Simulation summary

compound; system; method; remark; result
gallium zinc oxide (amorphous, 1 Ga per 1 Zn); "O atom (bonded to 2 Ga and 1 Zn; 2.53 Å from the defect) at an O vacancy holding one H (charge -1; as H on metal; the missing O was bonded to 1 Ga and 3 Zn; nearest metals Zn at 1.7 Å, Ga at 1.7 Å, Zn at 1.8 Å, Zn at 2.1 Å and Zn at 3.7 Å)"; HSE06 on r2SCAN geometries; "such values missed their lab check; a learned potential made the glass; it may ionize in a larger cell; metals trap two of the electrons"; quadrupole coupling C_Q of ¹⁷O 4.99 MHz
amorphous phase of In-Ga-Zn-O with 2:3:1 cation stoichiometry; "O atom (bonded to 2 In and 1 Ga; 2.56 Å from the defect) at an O vacancy with one H 4.2 Å away (charge -1; as H on metal; the missing O was bonded to 2 In and 2 Ga; the metals nearest to the vacant site are In at 1.6 Å, Zn at 1.8 Å, Ga at 1.9 Å, Ga at 3.1 Å and Ga at 3.6 Å)"; LAK on r2SCAN geometries; "such values missed their lab check; a learned potential made the glass; it may ionize in a larger cell; metals trap two of the electrons, and in HSE06 such forms are almost never as stable as charge +1"; quadrupole coupling C_Q of ¹⁷O 4.58 MHz
gallium zinc oxide (amorphous, 5 Ga per 1 Zn); "O atom (bonded to 3 Ga; 3.12 Å from the defect) at an O vacancy with one H 2.8 Å away (charge -1; as H on metal; the missing O was bonded to 3 Ga; the metals nearest to the vacant site are Ga at 1.5 Å, Ga at 1.6 Å, Ga at 2.3 Å, Ga at 2.9 Å and Ga at 3.1 Å)"; LAK on r2SCAN geometries; "such values missed their lab check; a learned potential made the glass; metals trap two of the electrons"; quadrupole coupling C_Q of ¹⁷O 4.20 MHz
indium gallium oxide (amorphous, 3 In per 1 Ga); O atom (bonded to 2 In and 2 Ga at 1.87 to 2.35 Å), melt-quench model no. 6, without defects; r2SCAN with semicore states; "such values missed their lab check; a learned potential made the glass"; quadrupole coupling C_Q of ¹⁷O 3.29 MHz
amorphous Ga-Zn oxide (Ga:Zn = 2:1); "O atom (bonded to 2 Ga and 1 Zn; 2.58 Å from the defect) at an O vacancy with one H 2.8 Å away (charge -1; as H on metal; the missing O was bonded to 2 Ga and 1 Zn; the metals nearest to the vacant site are Ga at 1.5 Å, Ga at 1.5 Å, Zn at 2.6 Å, Ga at 3.5 Å and Zn at 3.5 Å)"; r2SCAN; "such values missed their lab check; a learned potential made the glass; metals trap two of the electrons"; "quadrupole coupling C_Q of ¹⁷O 5.59 MHz; field-gradient asymmetry η 0.66"
indium zinc oxide (amorphous, 2 In per 1 Zn); O atom (bonded to 4 In at 2.10 to 2.26 Å), melt-quench model no. 3, without defects; LAK on r2SCAN geometries; "such values missed their lab check; a learned potential made the glass"; quadrupole coupling C_Q of ¹⁷O -1.50 MHz
indium gallium oxide (amorphous, 2 In per 1 Ga); "O atom (bonded to 3 In; 3.51 Å from the defect) at an O vacancy (charge +2; the missing O was bonded to 2 In and 1 Ga; nearest metals Ga at 2.1 Å, In at 2.3 Å, In at 2.4 Å, In at 3.4 Å and In at 3.6 Å)"; r2SCAN; "such values missed their lab check; a learned potential made the glass"; "quadrupole coupling C_Q of ¹⁷O 4.58 MHz; field-gradient asymmetry η 0.63"
indium zinc oxide (amorphous, 1 In per 1 Zn); O atom (bonded to 2 In and 2 Zn at 1.89 to 2.58 Å), melt-quench model no. 7, without defects; r2SCAN with semicore states; "such values missed their lab check; a learned potential made the glass; the sign means little, as η is near 1"; quadrupole coupling C_Q of ¹⁷O -2.16 MHz
amorphous form of InGaZnO4; "O atom (bonded to 1 In, 1 Ga and 1 Zn; to 2 In, 1 Ga and 1 Zn without the defect; 3.01 Å from the defect) at an O vacancy holding one H (charge -1; as H on metal; the missing O was bonded to 2 In and 2 Zn; nearest metals Zn at 1.8 Å, Zn at 2.0 Å, In at 2.1 Å, In at 2.6 Å and Zn at 3.8 Å)"; LAK on r2SCAN geometries; "such values missed their lab check; a learned potential made the glass; it may ionize in a larger cell; metals trap two of the electrons, and in HSE06 such forms are almost never as stable as charge +1"; quadrupole coupling C_Q of ¹⁷O 4.61 MHz
gallium zinc oxide (amorphous, 1 Ga per 2 Zn); O atom (bonded to 3 Ga at 1.84 to 1.92 Å), melt-quench model no. 7, without defects; r2SCAN with semicore states; "such values missed their lab check; a learned potential made the glass"; quadrupole coupling C_Q of ¹⁷O 5.75 MHz
amorphous phase of In-Ga-Zn-O with 1:4:1 cation stoichiometry; "O atom (bonded to 3 Ga and 1 Zn; 3.58 Å from the defect) at interstitial H (charge +1; as a hydroxyl; nearest metals Zn at 2.5 Å, Ga at 2.5 Å, Ga at 2.6 Å, Zn at 2.6 Å and Ga at 2.7 Å)"; r2SCAN; "such values missed their lab check; a learned potential made the glass"; "quadrupole coupling C_Q of ¹⁷O -2.57 MHz; field-gradient asymmetry η 0.88"
amorphous phase of In-Ga-Zn-O with 1:2:1 cation stoichiometry; "O atom (bonded to 2 In and 2 Ga; 3.77 Å from the defect) at interstitial H (charge -1; as H on metal; nearest metals Ga at 1.6 Å, Ga at 1.8 Å, Ga at 2.8 Å, In at 3.0 Å and Ga at 3.2 Å)"; r2SCAN; "such values missed their lab check; a learned potential made the glass; usually not the lowest form at this charge"; "quadrupole coupling C_Q of ¹⁷O -2.13 MHz; field-gradient asymmetry η 0.20"